Formula, Space group, System, Method, Remark, Result
additional O atom in a-Ta₅₀Si₂₀N₃₀, -, "in one cell, at the highest saddle of the easiest endless path, with nearby atoms Ta 2.02, Ta 2.17, Ta 2.27 Å away, without zero-point energy", RPBE on rescaled r2SCAN geometries, not checked against measurements; for H in metallic glasses such barriers are mostly above the measured ones; a learned potential made the glass, Ea per atom for permeation from triplet O₂(g) -0.97 eV
H₃O⁺-assisted hydrolytic B–F bond scission in aqueous [B(OH)₃–F]⁻, -, "3 further explicit waters, etchant at 1 mol/L, dissociative path", ωB97M-V/C-PCM//B3LYP-D4, this method missed its lab check, "ΔG(separated reactants → reactant complex) at 25 °C -37.0 kJ/mol; Gibbs energy of the first transition state relative to the separated reactants (B-F breaks and H transfer, 25 °C) 7.8 kJ/mol; relative Gibbs free energy of the intermediate at 25 °C (bond broken and not replaced, separated reactants = 0) -36.5 kJ/mol; Gibbs free energy ΔG at 25 °C of the second transition state, in which the B–O bond forms and hydrogen is transferred, referenced to infinitely separated reactants -3.5 kJ/mol; Gibbs free energy of the product complex relative to the separated reactants at 25 °C -6.6 kJ/mol"
gas-phase reaction CH4 → CH3 + H, -, -, ωB97M(2)//PBE0-D3(BJ), -, ΔH_diss(298 K) of the bond 440.6 kJ/mol
magnesium monoxide, "Fm3̄m, cubic", "Ti substitutional on Mg (Ti_Mg), charge +2, no free-carrier scattering, 1e20 defects/cm³", HSE06 (partly with r2SCAN force constants) + T-matrix and Boltzmann transport, the same calculation in r2SCAN missed its lab check on dopants that give free carriers; the defect's scattering is probably a little low, κ_lat at 300 K with boundary scattering (L = 20 nm) 16.6 W/mK; κ_lat at 300 K with boundary scattering (L = 100 nm) 26.2 W/mK; κ_lat at 300 K with boundary scattering (L = 1000 nm) 35.9 W/mK